| compound | symmetry | case | theory | remark | result |
|---|---|---|---|---|---|
| delafossite silver indium oxide | - | -2% [11-20] uniaxial strain | WC | - | energy relative to the unstrained cell 2.300 meV/atom; uniaxial stress, positive in tension -2.520 GPa |
| LuBiO3 | R-3 | at 2 GPa | DFT-PBEsol | without LO-TO splitting | top optical phonon 558 cm⁻¹ |
| InBiO4 | #65 | (001) in-plane biaxial strain of +1.5%, no out-of-plane cell relaxation | SevenNet-l3i5 (machine-learned potential) | - | energy relative to the unstrained cell 4.911 meV/atom; mean in-plane stress, positive in tension 3.622 GPa |
| Sc2InAl2N5 | #12 | biaxial ε_∥ = -1%, (001) plane | DFT-PBEsol | - | volume 10.2 Å³ per atom |
| LiC2S2 | #12 | - | DFT-r2SCAN | - | mean electron mass 0.78 electron masses |
| Mg2NbPd3 | P4/mmm | +2% biaxial strain in the (100) plane | DFT-r2SCAN | - | density of states within about 0.2 eV of the Fermi level 0.417 states/eV per atom; mean in-plane stress, positive in tension 4.519 GPa |
| MgHf3O4 | #221 | - | MACE-MPA-0 (machine-learned potential) | - | bulk modulus 325 GPa |
| Li2MgZnH6 | #146 | at 3 GPa | DFT-HSE06 | - | calculated smallest direct gap 4.099 eV |